First-principles data

rev-vdW-DF2 run on conversion of adsorbed Mo((CH3)3CN)2(N(CH3)2)2 into Mo(CH3C(CH2)(CH3)N)((CH3)3CN)(N(CH3)2)2* plus adsorbed H on Mo(321), CH3 precoverage 5.4 nm⁻², A = 1.67 nm² (remark: this method missed its lab check on clean surfaces' barriers; the layer rearranges into a higher form than its reference, and a lower one may exist; an adsorbed state may be short-lived; the search may have missed a lower arrangement of the layer) finished: ETS − EIS, with the adsorbed reactant as initial state = 0.51 eV